Within ωB97M-V without VV10//ωB97X-D3(BJ), gaseous Rh(iPr-amd)(CO)2 (name: dicarbonyl(N,N'-diisopropylacetamidinato)rhodium) (remark: not checked against measurements) is found to have a mean static electronic polarizability of 26.4 Å³.

The reaction O-H* + HfCl4 → O-HfCl3* + HCl at a full inhibitor layer of butylphosphonic acid (bound by BuPO3H2 + OH* → PC4H10O3* + H2O; 3.4 per nm²) on OH-terminated amorphous TiO2 (4.1 OH nm⁻²) (cell footprint 1.46 nm², gas pressure set to 10 Pa) was studied in transition-state theory on r2SCAN+rVV10 (remark: not checked against measurements; a surface atom is drawn up, over an unknown barrier; from a constrained structure, not a true saddle; one patch of a glass that a learned potential made; with estimated vibrations), where its log10 of the prefactor of the reaction from the adsorbed state in s⁻¹ (250 °C) equals 12.7 and its log10 of the rate constant of the reaction from the adsorbed state in s⁻¹ (250 °C) equals -18.6.